{"compound": "tetragonal RbKAgNbO4", "space_group": "I-4", "method": "PBEsol", "remark": "doubtful: the cell and its end members may not have kept one structure", "alloy formation enthalpy from the I-4 parent compounds K2AgNbO4 and Rb2AgNbO4 [meV per atom]": 12.78}